Crystal  Space group  Method  Cell volume per atom [Å³/atom]
Cs2BaF4  I4/mmm, tetragonal  vdW-DF  28.5